DFT results

Q: What does r²SCAN give for AgS (F4̄3m)?
A: The density of states within about 0.2 eV of the Fermi level is 0.916 states/eV per atom and the mean Fermi velocity is 4.718 10⁵ m/s.